We ran PET-OMat-S (machine-learned potential) on the point defect Cd_In (5-fold site) in triclinic Au2CaIn2 (P-1) (1 in 12) and found that its energy of substitution is 0.14 eV.
We ran DFT-r2SCAN on Au substituting for Pd (11-fold site) in BaPd4B (Pnma) (1 in 16) and found that its density of states within about 0.4 eV of the Fermi energy is 0.295 states/eV per atom.
We ran r²SCAN+rVV10 on a neutral Lu vacancy in LuAlO3 (Imma) (40-atom cell) and found that its total magnetization of the cell is 3 μB and its largest single-site spin moment (m_max) is 0.704 μB.
When MoPt3 (Pmmm) is calculated with HSEsol, the computed band gap is 0.00 eV.